Task: estimate the r²SCAN+rVV10 result for a zero-bias junction of w-AlN(0001) with Ti-terminated TiN(111) on both sides (8 cation planes thick, rock-salt TiN strained to fit the film, abrupt single-domain model, with 2/3 N added for each outermost cation at its top interface, polarized away from the top interface) (remark: not checked against measurements).
Answer: mean out-of-plane polar cation–anion displacement δz in the bulk crystal 0.59 Å

Q: What does r²SCAN+rVV10 give for the Mo(110)/w-Al0.67Sc0.33N(0001)/Mo(110) capacitor in short circuit (8 cation planes thick, ordered alloy with zigzag chains of the rarer cation, bcc Mo strained to fit the film, single domain, with Si in place of all the outermost cations at its top interface, polarized away from the top interface) (remark: not checked against measurements)?
A: The mean out-of-plane polar cation–anion displacement δz in the bulk crystal is 0.50 Å.

Q: What does r²SCAN+rVV10 give for a zero-bias junction of w-Ga0.67Sc0.33N(0001) with Hf-terminated HfN(111) on both sides (8-cation-layer film, minority cations ordered in zigzag chains, rocksalt HfN electrodes strained to the film lattice, monodomain) (remark: not checked against measurements)?
A: The mean out-of-plane polar cation–anion displacement δz in the bulk crystal is 0.58 Å.

Q: What does r²SCAN+rVV10 give for the Ag(001)/w-AlN(0001)/Ag(001) capacitor in short circuit (idealized single-domain stack with sharp interfaces, film of 8 cation planes, its in-plane lattice imposed on cubic close-packed Ag) (remark: not checked against measurements)?
A: The mean out-of-plane polar cation–anion displacement δz in the bulk crystal is 0.59 Å.

Task: estimate the r²SCAN+rVV10 result for a w-AlN(0001) parallel-plate capacitor (TaC(110) plates, shorted, V = 0) (8 cation layers thick, rock-salt TaC strained to match the film, abrupt interfaces, single domain) (remark: not checked against measurements).
Answer: mean out-of-plane polar cation–anion displacement δz in the bulk crystal 0.59 Å

Task: estimate the r²SCAN+rVV10 result for a polar Pca2_1 Hf0.5Zr0.5O2(001) slab between the (110) faces of two molybdenum electrodes shorted together (8 cation planes, ordered alloy, bcc Mo strained to fit the film, single-domain abrupt model, P vs cubic fluorite, top-interface electrode layer of Ru instead of Mo, P↑ toward the top) (remark: not checked against measurements).
Answer: mean out-of-plane polar cation–anion displacement δz in the bulk crystal 0.29 Å

Q: What does r²SCAN+rVV10 give for a shorted capacitor of wurtzite Al0.75Y0.25N (0001) between B-ended ZrB2(0001) electrodes (8 cation planes thick, ordered alloy with zigzag chains of the rarer cation, AlB2-type ZrB2 strained to fit the film, abrupt single-domain model) (remark: not checked against measurements)?
A: The mean out-of-plane polar cation–anion displacement δz in the bulk crystal is 0.57 Å.

Q: What does r²SCAN+rVV10 give for a polar Pca2_1 Hf0.5Zr0.5O2(001) slab between the (110) faces of two silver electrodes shorted together (ferroelectric: ordered alloy, 8 cation layers, single domain, electrodes: FCC Ag strained to the ferroelectric, interfaces: abrupt, polarization reference: cubic fluorite) (remark: not checked against measurements)?
A: The mean out-of-plane polar cation–anion displacement δz in the bulk crystal is 0.29 Å.